First-principles data

With r2SCAN+rVV10, we obtain for Fe(110) on HfO2(111) (baddeleyite structure) an equilibrium interfacial distance d0 of 1.38 Å.
With r2SCAN+rVV10, we obtain for CuZn (110) on top of Al2O3 (100) (β-gallia type) an equilibrium interfacial distance d0 of 2.89 Å.
With r2SCAN+rVV10, we obtain for CuZn (110) on top of fluorite-type CdF2 (111) an equilibrium interfacial distance d0 of 1.93 Å.
Calculations on Pd (001) on top of wurtzite-type ZnO (10−10) with r2SCAN+rVV10 yield an equilibrium interfacial distance d0 of 1.91 Å.
With r2SCAN+rVV10, we obtain for Ga (010) on top of anti-CdI2-type Ta2C (01−11) an equilibrium interfacial distance d0 of 1.95 Å.
With r2SCAN+rVV10, we obtain for Ti (0001) on top of Ta-terminated ε-Fe2N-type Ta2N (10−11) an equilibrium interfacial distance d0 of 1.27 Å.
With r2SCAN+rVV10, we obtain for Pt (001) on top of TiO2-terminated cubic perovskite-type SrTiO3 (001) an equilibrium interfacial distance d0 of 2.10 Å.
With r2SCAN+rVV10, we obtain for In(101) on Al2O3(0001) (corundum structure) an equilibrium interfacial distance d0 of 2.44 Å.
Calculations on In (101) on top of orthorhombic perovskite-type LaScO3 (010) with r2SCAN+rVV10 yield an equilibrium interfacial distance d0 of 1.87 Å.
Calculations on CuAu (101) on top of orthorhombic perovskite-type LaScO3 (001) with r2SCAN+rVV10 yield an equilibrium interfacial distance d0 of 1.94 Å.
With r2SCAN+rVV10, we obtain for Co(0001) on Ti2N(110) (anti-rutile structure) an equilibrium interfacial distance d0 of 1.60 Å.
Calculations on Ni (111) on top of Al2O3 (100) (β-gallia type) with r2SCAN+rVV10 yield an equilibrium interfacial distance d0 of 2.30 Å.